Calculated properties

formula	space group	method	remark	CsSnI₃–CsPbI₃ mixing energy (P4/mbm endmembers as reference) [meV atom⁻¹]
PbSnCs₂I₆	P4/m, no. 83	AM05	doubtful: it includes the strain energy of another functional's geometry	0.817